1. low-density a-InGaZnO4 model with ρ = 5.24 g·cm⁻³, Ga atom (bonded to 4 O; 3.67 Å from the defect) at an O vacancy holding one H (charge -1; as H on metal; the missing O was bonded to 1 Ga and 2 Zn; nearest metals Zn at 1.3 Å, Zn at 1.6 Å, Ga at 1.7 Å, In at 3.1 Å and Zn at 3.5 Å): HSE06 on r²SCAN geometries (remark: such values missed their lab check; a learned potential made the glass; metals trap two of the electrons, and in HSE06 such forms are almost never as stable as charge +1; the sign means little, as η is near 1) ⁷¹Ga quadrupole coupling C_Q (eQV_zz/h) 14.5 MHz
2. Ga2O3 in the amorphous phase, Ga atom (bonded to 5 O; 3.68 Å from the defect) at an O vacancy (charge 0; the missing O was bonded to 3 Ga; nearest metals Ga at 1.5 Å, Ga at 1.6 Å, Ga at 2.5 Å, Ga at 3.3 Å and Ga at 3.3 Å): HSE06 on r²SCAN geometries (remark: such values missed their lab check; a learned potential made the glass) ⁷¹Ga quadrupole coupling C_Q (eQV_zz/h) -21.3 MHz
3. amorphous In-Ga-Zn-O (In:Ga:Zn = 4:1:1), Ga atom (bonded to 4 O at 1.81 to 1.88 Å) (the lower in coupling of 2 such), pristine structure from quench run 2: r²SCAN with semicore states (remark: such values missed their lab check; a learned potential made the glass) ⁷¹Ga quadrupole coupling C_Q (eQV_zz/h) 15.6 MHz
4. amorphous In-Ga-Zn-O (In:Ga:Zn = 2:2:1), Ga atom (bonded to 4 O; 2.73 Å from the defect) at interstitial H (charge +1; as a hydroxyl; nearest metals In at 2.6 Å, Ga at 2.6 Å, In at 2.7 Å, Ga at 2.7 Å and Ga at 3.0 Å): HSE06 on r²SCAN geometries (remark: such values missed their lab check; a learned potential made the glass) ⁷¹Ga quadrupole coupling C_Q (eQV_zz/h) -13.1 MHz
5. a-Ga-Zn-O (cation ratio Ga:Zn = 2:1), Ga atom (bonded to 4 O; 3.34 Å from the defect) at an O vacancy holding one H (charge -1; as H on metal; the missing O was bonded to 3 Ga; nearest metals Ga at 1.4 Å, Ga at 1.6 Å, Ga at 2.2 Å, Ga at 3.4 Å and Zn at 3.4 Å): HSE06 on r²SCAN geometries (remark: such values missed their lab check; a learned potential made the glass; metals trap two of the electrons, and in HSE06 such forms are almost never as stable as charge +1) ⁷¹Ga quadrupole coupling C_Q (eQV_zz/h) -25.1 MHz
6. a-Ga-Zn-O (cation ratio Ga:Zn = 1:1), Ga atom (bonded to 5 O at 1.90 to 2.03 Å), pristine structure from quench run 1: HSE06 on r²SCAN geometries (remark: such values missed their lab check; a learned potential made the glass) ⁷¹Ga quadrupole coupling C_Q (eQV_zz/h) 7.2 MHz
7. amorphous In-Ga-Zn-O (In:Ga:Zn = 2:1:1), Ga atom (bonded to 5 O; 1.96 Å from the defect) at an O vacancy (charge +2; the missing O was bonded to 1 In, 1 Ga and 2 Zn; nearest metals Zn at 1.9 Å, Ga at 2.0 Å, In at 2.0 Å, Zn at 2.7 Å and Zn at 3.7 Å): LAK on r²SCAN geometries (remark: such values missed their lab check; a learned potential made the glass; includes a lasting rearrangement of the glass) ⁷¹Ga quadrupole coupling C_Q (eQV_zz/h) 27.1 MHz
8. a-In-Ga-O (cation ratio In:Ga = 1:2), Ga atom (bonded to 6 O; to 5 O without the defect; 3.92 Å from the defect) at interstitial H (charge -1; as a hydroxyl; nearest metals Ga at 2.5 Å, In at 2.6 Å, Ga at 2.7 Å, In at 2.7 Å and In at 3.5 Å): r²SCAN (remark: such values missed their lab check; a learned potential made the glass; metals trap two of the electrons, and in HSE06 such forms are almost never as stable as charge +1; includes a lasting rearrangement of the glass) ⁷¹Ga quadrupole coupling C_Q (eQV_zz/h) 16.4 MHz, quadrupolar asymmetry 0.50
9. amorphous In-Ga-Zn-O (In:Ga:Zn = 3:1:1), Ga atom (bonded to 4 O at 1.81 to 1.93 Å), pristine structure from quench run 3: r²SCAN (remark: such values missed their lab check; a learned potential made the glass) ⁷¹Ga quadrupole coupling C_Q (eQV_zz/h) -21.7 MHz, quadrupolar asymmetry 0.63
10. amorphous In-Ga-Zn-O (In:Ga:Zn = 4:2:3), Ga atom (bonded to 4 O at 1.82 to 1.89 Å), pristine structure from quench run 6: LAK on r²SCAN geometries (remark: such values missed their lab check; a learned potential made the glass) ⁷¹Ga quadrupole coupling C_Q (eQV_zz/h) 18.2 MHz
11. a-In-Ga-O (cation ratio In:Ga = 1:5), Ga atom (bonded to 6 O; 2.38 Å from the defect) at interstitial H (charge -1; as a hydroxyl; nearest metals Ga at 2.3 Å, Ga at 2.4 Å, In at 2.6 Å, Ga at 2.8 Å and Ga at 3.0 Å): HSE06 on r²SCAN geometries (remark: such values missed their lab check; a learned potential made the glass; metals trap two of the electrons, and in HSE06 such forms are almost never as stable as charge +1) ⁷¹Ga quadrupole coupling C_Q (eQV_zz/h) 10.7 MHz
12. amorphous In-Ga-Zn-O (In:Ga:Zn = 1:1:2), Ga atom (bonded to 4 O; 2.23 Å from the defect) at an O vacancy (charge +2; the missing O was bonded to 2 Ga and 1 Zn; nearest metals Zn at 1.9 Å, Ga at 2.2 Å, Zn at 2.5 Å, Zn at 2.6 Å and Ga at 2.9 Å): HSE06 on r²SCAN geometries (remark: such values missed their lab check; a learned potential made the glass; includes a lasting rearrangement of the glass) ⁷¹Ga quadrupole coupling C_Q (eQV_zz/h) 30.8 MHz
13. amorphous In-Ga-Zn oxide (In:Ga:Zn = 1:3:2), Ga atom (neighbours O at 1.80, 1.84, 1.86 and 1.87 Å; nearest metal Zn at 2.92 Å; 2.35 Å from the defect) at interstitial H (charge +1; as a hydroxyl; nearest metals Ga at 2.3 Å, Zn at 2.7 Å, In at 2.7 Å, Ga at 2.9 Å and In at 2.9 Å): LAK on r²SCAN geometries (remark: such values missed their lab check; a learned potential made the glass) ⁷¹Ga quadrupole coupling C_Q (eQV_zz/h) -17.0 MHz, quadrupolar asymmetry 0.33
14. amorphous In-Ga-Zn-O (In:Ga:Zn = 1:1:4), Ga atom (bonded to 4 O; 2.38 Å from the defect) at an O vacancy (charge +2; the missing O was bonded to 2 In, 1 Ga and 1 Zn; nearest metals In at 1.9 Å, Zn at 2.0 Å, Ga at 2.4 Å, In at 2.6 Å and Zn at 3.2 Å): r²SCAN (remark: such values missed their lab check; a learned potential made the glass) ⁷¹Ga quadrupole coupling C_Q (eQV_zz/h) 31.8 MHz, quadrupolar asymmetry 0.57
15. amorphous In-Ga-Zn-O (In:Ga:Zn = 1:2:1), Ga atom (with a share of the trapped electrons; neighbours O at 1.88, 1.91, 1.98 and 2.15 Å; nearest metal In at 2.79 Å; 3.64 Å from the defect) at interstitial H (charge -1; as a hydroxyl; nearest metals Zn at 2.5 Å, Zn at 2.5 Å, Zn at 2.5 Å, Ga at 3.2 Å and Ga at 3.2 Å): LAK on r²SCAN geometries (remark: such values missed their lab check; a learned potential made the glass; metals trap two of the electrons, and in HSE06 such forms are almost never as stable as charge +1; includes a lasting rearrangement of the glass; the sign means little, as η is near 1) ⁷¹Ga quadrupole coupling C_Q (eQV_zz/h) -10.3 MHz, quadrupolar asymmetry 0.95
16. amorphous In-Ga-Zn-O (In:Ga:Zn = 1:4:1), Ga atom (bonded to 4 O; 3.41 Å from the defect) at an O vacancy holding two H (charge 0; as two H on metals; the missing O was bonded to 3 Ga; nearest metals Ga at 1.8 Å, Ga at 2.0 Å, Ga at 2.4 Å, Ga at 2.8 Å and Zn at 3.2 Å): r²SCAN (remark: such values missed their lab check; a learned potential made the glass) ⁷¹Ga quadrupole coupling C_Q (eQV_zz/h) -10.0 MHz, quadrupolar asymmetry 0.73